Computed values

ScS in P6₃/mmc, (101̄0) face, 6.1 Å thick; PBEsol; work function Φ 3.72 eV
BaCuBiAs in P4/nmm, (100) face, 8.7 Å thick; PBEsol; work function Φ 3.66 eV
ZrNb₂Te₆ in C2/m, 2D form, number of layers: 1; HLE17; work function Φ 5.90 eV
ThCo, (001) film, about 8 Å thick, with Pt for the outermost Co; r2SCAN+rVV10; work function Φ 3.58 eV
CoTi₂Si₂ in P4/mbm, (100) face, 5.9 Å thick; PBEsol; work function Φ 4.19 eV
NbRhAl₂, (110)-oriented slab, thickness ≈ 8 Å, indices referred to the ordered cell; MS-B86bl; work function Φ 4.26 eV
MgLaCu₂Al in I4̄m2, (100) face, 8.3 Å thick; LDA; work function Φ 3.63 eV
IrCo8 in I4/mmm, (001) surface, 7.0 Å film; HSEsol (remark: doubtful: the cells may be in different spin or electronic states, so their differences needn't come from the stated change); work function Φ 4.32 eV